Calculated properties

- titania (TiO$_{2}$) (space group P3$_{2}$21, trigonal), (0001) in-plane biaxial strain of -0.8%: rev-vdW-DF2 (remark: without LO-TO splitting) top optical phonon 937 cm⁻¹ [measured: unstrained TiO2 (rutile, P42/mnm): highest zone-centre phonon = 826 cm⁻¹ (B2g, highest Raman-active mode)]
- S3 Se2 Te2 Zn7 (space group Imm2, orthorhombic): SevenNet-l3i5 (machine-learned potential) bulk modulus 57 GPa